Computed values

## (100) Ru3RhAl4 surface in I4/mmm, no. 139, 4.2 Å film
PBEsol results
surface energy: 2.64 J/m²

## BaCa2Sn in Cmcm, (001) surface, 4.5 Å film
rev-vdW-DF2 results
remark: doubtful: it includes the strain energy of another functional's geometry
surface energy: 0.61 J/m²